DFT results

Compound  System  Method  Remark  Result
gaseous CoMe(CO)3⁺  doublet, cation of: tricarbonyl(methyl)cobalt  ωB97X-D3(BJ)  -  minimum center–ligand bond length r(Co–C) 1.875 Å; longest center-to-ligand Co–C distance 1.995 Å; C-Co-C bond angle (min.) 83 deg; largest C–Co–C bond angle 179 deg
gaseous CoCp(CO)(OH2)  -  PBE0-D3(BJ)  a ground state's spin is unsure  shortest Co-C bond in the coordination sphere of the central atom 1.779 Å; longest center-to-ligand Co-C distance 2.252 Å; d(Co-O), centre to ligand 2.246 Å; IAO net atomic charge on the central cobalt atom 0.86 e; atoms-in-molecules (AIM) charge of the central Co atom 0.79 e
gaseous CoCp(CO)(NH3)  -  PBE0-D3(BJ)  a ground state's spin is unsure  shortest Co-C bond in the coordination sphere of the central atom 1.784 Å; longest center-to-ligand Co-C distance 2.263 Å; d(Co-N), centre to ligand 2.185 Å; IAO net atomic charge on the central cobalt atom 0.85 e; atoms-in-molecules (AIM) charge of the central Co atom 0.78 e
gaseous CoCp(C2H4)(CO)  -  PBE0-D3(BJ)  -  shortest Co-C bond in the coordination sphere of the central atom 1.720 Å; longest center-to-ligand Co-C distance 2.091 Å; IAO net atomic charge on the central cobalt atom 0.77 e; atoms-in-molecules (AIM) charge of the central Co atom 0.64 e
gaseous CoCp(OH2)⁺  quartet, cation of: aqua(cyclopentadienyl)cobalt  ωB97X-D3(BJ)  -  minimum center–ligand bond length r(Co–C) 2.110 Å; longest center-to-ligand Co–C distance 2.227 Å; distance between Co and O 1.993 Å; Cp(centroid)–Co–O 148 deg
gaseous CoCp(C2H4)  name: (cyclopentadienyl)(ethylene)cobalt  ωB97X-D3(BJ)  -  minimum center–ligand bond length r(Co–C) 2.000 Å; longest center-to-ligand Co–C distance 2.301 Å; C2H4-Co-Cp angle 147 degrees
gaseous Co(allyl)(CO)2⁻  doublet, anion of: (allyl)dicarbonylcobalt  ωB97X-D3(BJ)  -  minimum center–ligand bond length r(Co–C) 1.753 Å; longest center-to-ligand Co–C distance 2.130 Å; θ_C-Co-C 114 deg; smallest C-Co-allyl angle 116 degrees; largest C-Co-allyl angle 122 degrees